Computed values

- adsorbed CCH2CHC on Ir(111): r2SCAN+rVV10//rev-vdW-DF2 (remark: the same calculation in rev-vdW-DF2 missed its lab check) formation energy (against CH4(g) and H2(g)) 3.69 eV
- V_O defect in the interface region of a-SiO2 on a-InGaZnO4, at a depth of 5.3 Å in amorphous InGaZnO4 from interface 2, with 2 In and 2 Zn nearest neighbors, EF = E_VBM of a-InGaZnO4, relative to molecular O2: HISS (remark: one site in one model; not converged with the cell's size; a lower structure may be missing; not checked against measurements) formation energy (charge +2) -3.63 eV
- TaCp2 adsorbed on Si-terminated TaSi2(10-12): rev-vdW-DF2 (remark: this method missed its lab check) formation energy (against Ta(s), CH4(g) and H2(g)) 9.91 eV
- SiHCl2 adsorbed on Si/Ti-terminated Ti5Si3(0001): r2SCAN+rVV10//rev-vdW-DF2 (remark: the same calculation in rev-vdW-DF2 missed its lab check; run without spin, with rev-vdW-DF2's change with spin added; the program warned about an electronic state; some starts fell apart, so it may be short-lived) formation energy (against HCl(g), SiH4(g) and H2(g)) -4.31 eV
- adsorbed CH3CH2C on Si-terminated NiSi2(111): rev-vdW-DF2 (remark: this method missed its lab check) formation energy (against CH4(g) and H2(g)) 3.07 eV
- cyclo[CH2CHCHCHCHCH] adsorbed on Ru/Si-terminated CsCl-type RuSi(110): r2SCAN+rVV10//rev-vdW-DF2 (remark: the same calculation in rev-vdW-DF2 missed its lab check) formation energy (against CH4(g) and H2(g)) 6.18 eV
- adsorbed MoO2(C2H5)Br on Mo(110): optB88-vdW//rev-vdW-DF2 (remark: the same calculation in rev-vdW-DF2 missed its lab check) formation energy (against Mo(s), HBr(g), CH4(g), H2O(g) and H2(g)) -3.48 eV
- Cu(CH3C(O)CHC(CH2)O)(P(CH3)3) adsorbed on Cu(111): r2SCAN+rVV10//rev-vdW-DF2 (remark: the same calculation in rev-vdW-DF2 missed its lab check) formation energy (against Cu(s), CH4(g), H2O(g), PH3(g) and H2(g)) 5.98 eV